First-principles data

When orthorhombic YNi$_{4}$Si (space group #65) is calculated with MS1, the ΔH$_{f}$ is -0.6 eV atom⁻¹.

We ran PET-OMAD-S (machine-learned potential) on orthorhombic Hf$_{3}$ZrCN$_{3}$ (space group #47) and found that its ΔH$_{f}$ is -1.8 eV atom⁻¹.

When rhombohedral ordered Ga$_{0.5}$Al$_{0.5}$BN$_{2}$ (space group #160) is calculated with DFT-PBEsol, the ΔH$_{f}$ is -0.8 eV atom⁻¹.

We ran PET-MAD-S 1.6 (machine-learned potential) on Mg2Zn4SeS4Te (space group P3) and found that its ΔH$_{f}$ is -1.1 eV atom⁻¹.

We ran r2SCAN+D3(BJ)-ATM on orthorhombic WMoSiN (space group #25) and found that its ΔH$_{f}$ is -0.2 eV atom⁻¹.

When orthorhombic Fe$_{4}$Zn$_{3}$GaAl$_{4}$ (space group #44) is calculated with DFT-HSE06 (remark: doubtful: it includes the strain energy of another functional's geometry), the ΔH$_{f}$ is 0.3 eV atom⁻¹.

We ran DFT-PBEsol on rhombohedral cesium hexafluorobromate (space group #166) and found that its ΔH$_{f}$ is -1.6 eV atom⁻¹.

We ran DFT-HSE06 on cubic KCs$_{2}$P (space group #225) and found that its ΔH$_{f}$ is 0.0 eV atom⁻¹.

We ran optPBE-vdW on MoPt2Se4Te2 (space group C2/m) and found that its ΔH$_{f}$ is -0.2 eV atom⁻¹.

When orthorhombic AuS$_{2}$Cl (space group #20) is calculated with vdW-DF3-opt2, the ΔH$_{f}$ is -0.2 eV atom⁻¹.

We ran DFT-PBEsol on reidite (zirconium silicate) and found that its ΔH$_{f}$ is -3.2 eV atom⁻¹. In experiments on ZrSiO4 (phase not stated), the formation enthalpy is -2034.7 kJ/mol, or -3.5147 eV/atom (298 K).

We ran rSCAN on LiIBr2 (space group P63/mmc) (remark: doubtful: it includes the strain energy of another functional's geometry) and found that its ΔH$_{f}$ is -1.0 eV atom⁻¹.

We ran MACE-MPA-0 (machine-learned potential) on trigonal NaLiCdO$_{2}$ (space group #156) and found that its ΔH$_{f}$ is -1.4 eV atom⁻¹.

We ran DFT-r2SCAN on rhombohedral Ta$_{2}$PtCu$_{3}$ (space group #166) and found that its ΔH$_{f}$ is -0.1 eV atom⁻¹.

When monoclinic Cs$_{2}$NaTaTe$_{2}$Se$_{2}$ (space group #5) is calculated with PET-OMat-S (machine-learned potential), the ΔH$_{f}$ is -0.9 eV atom⁻¹.

We ran DFT-r2SCAN on Cd5Se2Te3 (space group R3m) and found that its ΔH$_{f}$ is -0.6 eV atom⁻¹.

We ran DFT-r2SCAN on orthorhombic gallium arsenate (space group #65) and found that its ΔH$_{f}$ is -1.6 eV atom⁻¹. Experimentally, GaAsO4 (P3121) has a formation enthalpy of -240.6 kcal/mol (298 K).

When tetragonal ZrIr$_{2}$Pt (space group #123) is calculated with DFT (LDA) (remark: doubtful: it includes the strain energy of another functional's geometry), the ΔH$_{f}$ is -0.8 eV atom⁻¹.

We ran DFT-r2SCAN on rhombohedral In$_{2}$Ga$_{2}$BN$_{5}$ (space group #160) and found that its ΔH$_{f}$ is -0.2 eV atom⁻¹.

When monoclinic Y$_{4}$In$_{2}$O$_{9}$ (space group #8) is calculated with DFT-PBEsol, the ΔH$_{f}$ is -2.9 eV atom⁻¹.

When rhombohedral KO$_{3}$At (space group #161) is calculated with DFT-PBEsol, the ΔH$_{f}$ is -1.1 eV atom⁻¹.

When tetragonal Ti$_{4}$O$_{5}$ (space group #87) is calculated with DFT (LDA), the ΔH$_{f}$ is -3.2 eV atom⁻¹.

When tetragonal YIrAl$_{4}$Si$_{2}$ (space group #123) is calculated with DFT (LDA), the ΔH$_{f}$ is -0.6 eV atom⁻¹.

When tetragonal LaPdGe$_{2}$Sn (space group #107) is calculated with DFT-PBEsol, the ΔH$_{f}$ is -0.7 eV atom⁻¹.

We ran DFT-PBEsol on tetragonal ordered TaVGe$_{0.5}$Si$_{0.5}$ (space group #99) and found that its ΔH$_{f}$ is -0.5 eV atom⁻¹.

We ran DFT-r2SCAN on orthorhombic ordered W$_{0.5}$Mo$_{0.5}$O$_{2}$ (space group #65) and found that its ΔH$_{f}$ is -2.0 eV atom⁻¹.

When MoRuIrO6 (space group P3m1) is calculated with DFT-r2SCAN, the ΔH$_{f}$ is -1.1 eV atom⁻¹.

When monoclinic InClBr$_{2}$ (space group #8) is calculated with rVV10, the ΔH$_{f}$ is -1.2 eV atom⁻¹.

When cubic ScRhZn$_{4}$ (space group #216) is calculated with mBEEF, the ΔH$_{f}$ is -0.5 eV atom⁻¹.

When tetragonal ZrTi$_{2}$Ru$_{3}$ (space group #123) is calculated with DFT-HSE06, the ΔH$_{f}$ is -0.9 eV atom⁻¹.

When orthorhombic K$_{5}$H$_{4}$Br (space group #71) is calculated with PBEsol+D3, the ΔH$_{f}$ is -0.7 eV atom⁻¹.

When triclinic K$_{2}$Bi$_{2}$O$_{5}$ (space group #1) is calculated with DFT-PBEsol, the ΔH$_{f}$ is -1.3 eV atom⁻¹.